Computed values

DFT (PBEsol) gives hexagonal RbPbBi (space group No. 186) a volume of 41 Å³ per atom.
DFT (r2SCAN) gives tetragonal TaCu5 (space group No. 123) a lattice constant a of 2.732 angstrom, a c of 10.16 angstrom, a volumetric mass density of 10.92 g/cm^3, an avg. NN distance rNN of 2.525 angstrom and a minimum distance from Cu to any other atom of 2.480 angstrom.